DFT results

crystal  space group  functional  average plasma frequency [eV]
Li5Zn2Al5H4  R-3m  r²SCAN+rVV10, from the Fermi surface  5.69
LaW<sub>2</sub>O<sub>6</sub>  P4/mmm  r²SCAN, from the Fermi surface  3.06
PdH  P3m1  r²SCAN, from the Fermi surface  6.59
Nb3Bi  Pm-3n  r²SCAN, from the Fermi surface  2.10